## Li2PtGa (F-43m)
r2SCAN results
Pt d DOS at EF: 0.30 per eV per Pt atom